Q: What does DFT (r2SCAN) give for NaGe3P3 (Pmc21) (300 K)?
A: The phononic part of the thermal conductivity for heat flow along the crystallographic a axis is 10 W m⁻¹ K⁻¹, the b-axis lattice thermal conductivity is 0.81 W m⁻¹ K⁻¹ and the c-axis lattice thermal conductivity is 2.0 W m⁻¹ K⁻¹.

Task: estimate the r2SCAN+U and HSE06 result for ZnMn2GeO6 (R3).
Answer: maximum longitudinal piezoelectric coefficient e33* 1.10 C/m2, largest longitudinal piezoelectric charge coefficient 5.3 pC/N, highest piezoelectric d constant for shear deformation 9.1 pC/N, abs(dh) 5.7 pC/N, effective g33 along the optimum direction 37.5 mV m/N and maximum thickness-mode electromechanical coupling coefficient k_t² 3.2 %

Task: estimate the r2SCAN + spin-orbit coupling result for holes in BaNb2O4 (Pbcm) (remark: The undoped crystal's own electrons and holes change the coefficient by 10 μV/K or more up to 10¹⁸ per cm³ at 900 K, and the second set's often at heavier doping and lower temperature too. Those values hang on the gap, and on giving electrons and holes the same relaxation time. r2SCAN usually makes a gap too narrow. HSE06 gives these bands a gap of 1.46 eV).
Answer: Seebeck coefficient (1e+18 cm⁻³ doping, 300 K) 422 μV K⁻¹, Seebeck coefficient (1e+19 cm⁻³ doping, 300 K) 230 μV K⁻¹, Seebeck coefficient (1e+20 cm⁻³ doping, 300 K) 82 μV K⁻¹ and Seebeck coefficient (1e+21 cm⁻³ doping, 300 K) 25 μV K⁻¹

Q: What does r2SCAN + spin-orbit coupling give for holes in Sr6TeSe3S2 (C2/m)?
A: The Seebeck coefficient (1e+18 cm⁻³ doping, 900 K) is 616 μV K⁻¹, the Seebeck coefficient (1e+19 cm⁻³ doping, 900 K) is 418 μV K⁻¹, the Seebeck coefficient (1e+20 cm⁻³ doping, 900 K) is 229 μV K⁻¹ and the Seebeck coefficient (1e+21 cm⁻³ doping, 900 K) is 80 μV K⁻¹.

Task: estimate the r2SCAN+rVV10 result for alpha-triniobium octabromide.
Answer: phonon free energy Fph(50 K) 28 meV atom⁻¹, phonon free energy Fph(100 K) 24 meV atom⁻¹, phonon free energy Fph(200 K) 3 meV atom⁻¹, phonon free energy Fph(298 K) -29 meV atom⁻¹, phonon free energy Fph(600 K) -170 meV atom⁻¹ and phonon free energy Fph(1000 K) -416 meV atom⁻¹

Q: What does DFT (r2SCAN) give for AlCoLa3S7 (P63)?
A: The energy above the convex hull is 7 meV atom⁻¹, the crystal binding energy relative to isolated atoms is 5.34 eV/atom and the calculated density is 4.41 g/cc.

Q: What does DFT (r2SCAN) give for HfInCuS4 (Imma)?
A: The average phonon frequency of the Cu atoms is 113 cm^-1, the average phonon frequency of the In atoms is 115 cm^-1, the average phonon frequency of the Hf atoms is 101 cm^-1 and the average phonon frequency of the S atoms is 254 cm^-1.

Q: What does DFT (r2SCAN) give for A-type praseodymium(III) oxide (P-3m1)?
A: The mean on-site interatomic force constant (IFC) for Pr is 224 N/m and the mean on-site interatomic force constant (IFC) for O is 140 N/m.

Task: estimate the r2SCAN and r2SCAN+rVV10 result for scandium oxybromide (Pmmn).
Answer: optical dielectric constant 3.82, ε_ion 5.02, refractive index (RI) 1.96, birefringence magnitude 0.215, sub-bandgap reflectance 0.104 and αe 6.99 Å³ per formula unit

Q: What does DFT (r2SCAN) give for zinc sulfide (P3m1)?
A: The band center of the strongest IR absorption is 274 cm^-1, the integrated intensity of the strongest infrared absorption band is 341 km/mol, the total IR intensity is 534 km/mol and the ωLO,max is 343 cm^-1.
Experiment gives ZnS (cubic, F-43m) a zone-centre LO phonon of 43.2 meV.

Task: estimate the HSE06 + spin-orbit coupling result for holes in In7GeIrO8 (F-43m).
Answer: Seebeck coefficient (1e+18 cm⁻³ doping, 600 K) 799 μV K⁻¹, Seebeck coefficient (1e+19 cm⁻³ doping, 600 K) 600 μV K⁻¹, Seebeck coefficient (1e+20 cm⁻³ doping, 600 K) 402 μV K⁻¹ and Seebeck coefficient (1e+21 cm⁻³ doping, 600 K) 201 μV K⁻¹

Q: What does DFT (r2SCAN) give for BeZnS2 (Cm) (remark: signs depend on the cell's orientation)?
A: The r11^ion is 0.04 pm/V, the r42^ion is -0.01 pm/V, the r31^ion is -0.01 pm/V, the r33^ion is -0.03 pm/V, the r23^ion is -0.19 pm/V and the r53^ion is -0.08 pm/V.